According to r²SCAN, Au₃PdTi₂ (No. 99) (lattice fixed to that of Zr₂PdAu₃) has a computed energy band gap of 0.0 eV.

According to SCAN, Pd₂Pt (No. 164) ((0001)-plane biaxial strain: +3%, cell clamped out of plane) has a computed energy band gap of 0.0 eV.

According to SCAN0, CdZn₃O₂S₂ (No. 5) has a computed energy band gap of 3.1 eV.

According to HSE06, B19 AuTi (biaxially strained by -3% in the (100) plane) has a computed energy band gap of 0.0 eV.